Task: estimate the r2SCAN+U+rVV10 result for Mn$_2$MoO$_4$ (C2/c, No. 15).
Answer: E$_{form}$ -2.00 eV per atom